Simulation summary

compound	space group	method	DOS(EF) [per eV per atom]
Sr-In-Sn compound Sr₃In₂Sn₂	#12	r²SCAN	0.34
RhPd2Al3	P-3m1	r²SCAN	0.42
praseodymium gold germanide PrAuGe	#186	r²SCAN	0.28
strontium nickel arsenide Sr₂NiAs₃	#69	r²SCAN	0.46
Mg-Ag-Al compound Mg₄Ag₅Al	#123	r²SCAN	0.25
RbMnP₂S₇	#5	r2SCAN+rVV10	0.096
Y-Ta-Al compound YTaAl	#129	r²SCAN	0.49
PbMnO₃ (lead manganite)	#13	r2SCAN+U+rVV10	0.33
Ir-Pd-Pt compound IrPdPt	#156	r²SCAN	1.52
americium technetium oxide AmTc₂O₈	#164	r2SCAN+rVV10	0.18
barium rhodium nitride Ba₂RhN	#123	r2SCAN+rVV10	0.61
Ca-Pd-In-Ga compound Ca₂Pd₃InGa₄	#115	r²SCAN	0.46
Sr-Sc-Pd-Al compound SrScPd₂Al₄	#38	r²SCAN	0.55
Sr-Ni-Ag-Sn compound Sr₂NiAgSn₄	#38	r²SCAN	0.40
Hf-Mo-Pd compound Hf₄MoPd	#123	r²SCAN	1.16
lanthanum beryllium arsenide LaBe₃As₃	#62	r²SCAN	0.017
lanthanum iridium zinc boride LaIr₂Zn₂B	#123	r²SCAN	0.19
LaY3	Cmcm	r²SCAN	1.05
V-Co-Ir compound V₆CoIr	#200	r²SCAN	0.56
Co-Hf-In compound Co₂HfIn	#123	r²SCAN	0.45
Ti-Zn-Ga compound Ti₅Zn₂Ga	#139	r²SCAN	0.64
Ba-Ag-In-Al compound Ba₂Ag₃In₄Al	#115	r²SCAN	0.47
terbium iridium germanide TbIrGe₂	#71	r²SCAN	0.29
niobium cobalt boride Nb₂Co₃B₂	#12	r²SCAN	0.57
Sr-Ag-In compound SrAgIn₂	#63	r²SCAN	0.32
Nb-Ga-Al compound NbGa₂Al	#119	r²SCAN	0.12
Au₅Si₂Te₇	#5	r2SCAN+rVV10	0.32
SrYIn	P4/nmm	r²SCAN	0.46
Ti-Nb-Sn compound TiNbSn	#194	r²SCAN	0.85
Ti-Ta-Ni-Au compound TiTaNiAu	#99	r²SCAN	0.48
Mg-Ga-Al compound Mg₃Ga₄Al	#51	r²SCAN	0.37
Sr-Cu-Zn compound Sr₂Cu₃Zn₅	#115	r²SCAN	0.41